## rhodium silicide (RhSi) (Pnma, No. 62), copper impurity atoms dissolved, chemical potentials bounded by the elemental phases or spontaneous vacancy formation, competing compounds not considered
r²SCAN results
remark: this method missed its lab check; this route is in doubt
equilibrium activation energy of diffusion by Rh vacancies, from its most stable site (Rh-rich): 6.44 eV
equilibrium activation energy of diffusion by Rh vacancies, from its most stable site (Si-rich): 3.90 eV